- Heusler LaAg₂In, geometry optimized at the r²SCAN level: r2SCAN + Boltzmann transport with a constant mean free path (remark: this method missed its lab check; the lattice has imaginary phonons at 295 K in one or more functionals) ordinary weak-field Hall coefficient at 295 K (negative if electron-like) 3.83 ×10⁻¹⁰ m³/C
- O on N's site in a stack of monoclinic HfO2(010) between TiN(001) electrodes with 3.7 more O per nm², electrode side of interface 1, 4.2 Å from the interface, 6 Ti neighbours, 9.4×10¹³ /cm²: LAK (remark: one site in one model) Bader charge of the O atom -1.49 e
- gaseous Sc(vinyl)Cl, name: chloro(vinyl)scandium: ωB97M-V//ωB97X-D3(BJ) (remark: not checked against measurements) adiabatic ionization energy 6.35 eV
- H₂* + Br* → HBr* + H* on Mo(110) (3.6 Br/nm² precoverage), cell cross-section 1.12 nm^2: r2SCAN+rVV10//rev-vdW-DF2 (remark: not checked against measurements) reaction energy (each species adsorbed separately) 1.41 eV
- the aqueous cleavage of the Hf-O bond of Hf(OH)3-OHf(OH)3 (a cluster model of HfO2) by Cl⁻, 3 further explicit waters, etchant at 1 mol/L, a path on which the metal first binds the new group: r2SCAN-D4/SMD//B3LYP-D4 (remark: this method missed its lab check; the metal has fewer neighbors than in many solids, so may react far more easily than its film; the metal may hold too few waters; ωB97M-V's barriers on metals are below measured ones; forms with a further bridge, which can be much lower, were left out) Gibbs energy barrier at 25 °C (largest rise from the reactants or any minimum reached first) 57.5 kJ/mol, log10 of the Eyring rate per bond in s⁻¹ (25 °C, 1 mol/L of etchant) 2.7
- 12.5 cat.% Y-doped tetragonal (P42/nmc) ZrO₂ with charge-compensating vacancies on 3.12% of the oxygen sites and the dopants filling consecutive cation planes perpendicular to the c axis of the polar phase, variable-cell relaxation to zero stress, Zr₂₈Y₄O₆₂ supercell: r2SCAN shortest edge of the pseudocubic cell 5.140 Å, middle edge of the pseudocubic cell 5.152 Å, longest edge of the pseudocubic cell 5.177 Å
- gaseous BH(OH)2⁺, doublet, cation of: dihydroxyborane: ωB97X-D3(BJ) Hirshfeld charge on the B atom 0.47 e, Hirshfeld charge on the lone H on the central B 0.19 e, Hirshfeld charge on each hydroxo ligand 0.17 e, Hirshfeld spin population on the B atom 0.14, Hirshfeld spin population on the lone H on the central B 0.41, Hirshfeld spin population on each hydroxo ligand 0.22
- a-InGaZnO₄ (cooling rate 270 K/ps), In atom (with a share of the trapped electrons; neighbours O at 2.05, 2.21, 2.23, 2.26 and 2.39 Å; nearest metal In at 2.83 Å; 3.67 Å from the defect) at interstitial H (charge -1; as a hydroxyl; nearest metals Ga at 2.5 Å, In at 2.7 Å, Zn at 3.0 Å, In at 3.4 Å and In at 3.5 Å): LAK ΔSCF on r2SCAN geometries (remark: not checked against measurements; a learned potential made the glass; it may ionize in a larger cell; metals trap two of the electrons, and in HSE06 such forms are almost never as stable as charge +1; without the cell's charged background, about 0.2 eV higher per unit of positive charge) core-level In 3d binding-energy shift (relative to its element's mean in the defect-free film) -0.67 eV